Within r2SCAN, an In atom (bonded to 5 O; 3.78 Å from the defect) at an O vacancy with one H 2.4 Å away (charge -1; as H on metal; the missing O was bonded to 2 Ga and 1 Zn; the metals nearest to the vacant site are Zn at 1.4 Å, Ga at 1.4 Å, Ga at 2.0 Å, Zn at 3.4 Å and Zn at 3.7 Å) in InGaZnO₄ quenched into the amorphous state at 3 K ps⁻¹ (remark: not checked against measurements; a learned potential made the glass; it may ionize in a larger cell; metals trap two of the electrons, and in HSE06 such forms are almost never as stable as charge +1; without the cell's charged background, about 0.2 eV higher per unit of positive charge; with the core hole its sign may differ) is found to have an In 1s binding energy shift without final-state effects, relative to the In average in the defect-free film of -0.02 eV and an In 1s BE shift (initial state only, same atom, defective minus pristine) of 0.10 eV.
Within HSE06 (partly with r2SCAN force constants) + T-matrix, Ca on a lattice site in carbon (C) (#227) (neutral charge state) (remark: not checked against measurements; rough, as its electronic state depends on the k-points) is found to have a lowest phonon scattering resonance frequency (sharp or broad) from phase-shift analysis of 6.6 THz.